Crystal, Space group, Method, Magnetic moment per atom [μB per atom]
tetragonal AlF5Sr, "I4/m, tetragonal", DFT (r2SCAN), 0.0
monoclinic FO2RbS, "P21/m, monoclinic", DFT (r2SCAN), 0.0